Simulation summary

## reactant complex of the gas-phase oxidative addition Rh(EtCp)(CO) + HCl → RhH(EtCp)Cl(CO), singlet
ωB97M-V//ωB97X-D3(BJ) results
remark: not checked against measurements
298 K enthalpy referenced to the isolated reactants: -62.3 kJ/mol

## the reactant complex of the gas-phase oxidative addition Co(CO)3 + HI → CoHI(CO)3, doublet
ωB97M-V//ωB97X-D3(BJ) results
remark: not checked against measurements
298 K enthalpy referenced to the isolated reactants: -31.5 kJ/mol

## product complex of the gas-phase reaction Hf(CH3O)3Cp + SiF(OH)(OSiH3)2 → Hf(OSiF(OSiH3)2)(CH3O)2Cp + CH3OH, singlet; second reactant: a molecular model of a silanol beside a fluoride; surface modeled: silica
PW6B95-D3(BJ)//ωB97X-D3(BJ) results
remark: not checked against measurements
298 K enthalpy referenced to the isolated reactants: -90.9 kJ/mol

## reactant complex of the gas-phase reaction Si(CH3)2(N(CH3)2)2 + C6H5OH → Si(CH3)2(OC6H5)(N(CH3)2) + HN(CH3)2, singlet; second reactant: a molecular model of a phenolic hydroxyl; surface modeled: an oxidised carbon mask, or a resist
ωB97M-V//ωB97X-D3(BJ) results
remark: not checked against measurements
298 K enthalpy referenced to the isolated reactants: -39.6 kJ/mol

## reactant complex of the gas-phase reaction HfCpCl3 + HOSiH2OSiH2OH → Hf(OSiH2OSiH2OH)Cl3 + CpH, singlet; second reactant: a molecular model of a pair of neighbouring silanols; surface modeled: silica
ωB97M-V//ωB97X-D3(BJ) results
remark: not checked against measurements
298 K enthalpy referenced to the isolated reactants: -96.4 kJ/mol

## an intermediate of the gas-phase silylation PtCl2(CO)2 + Si2H6 → Pt(SiH3)Cl(CO)2 + SiH3Cl, singlet, whose only reacting bonds are the old Pt-Cl and the new Pt-Si
PBE0-D3(BJ)//ωB97X-D3(BJ) results
remark: not checked against measurements
298 K enthalpy referenced to the isolated reactants: -18.5 kJ/mol

## reactant complex of the gas-phase oxidative addition Ir(C2H4)Cp + CH3OH → IrH(C2H4)(CH3O)Cp, singlet
PBE0-D3(BJ)//ωB97X-D3(BJ) results
remark: not checked against measurements
298 K enthalpy referenced to the isolated reactants: -66.3 kJ/mol

## ScBr3···N2H4 precursor complex on the gas-phase protolysis pathway to Sc(NH2NH)Br2 + HBr, singlet
r²SCAN-D4//ωB97X-D3(BJ) results
remark: not checked against measurements
298 K enthalpy referenced to the isolated reactants: -160.5 kJ/mol